Calculated properties

| compound | symmetry | functional | formation enthalpy [eV per atom] |
|---|---|---|---|
| Ta5MoN6 | P-6, hexagonal | PET-OMAD-S (machine-learned potential) | -1.2 |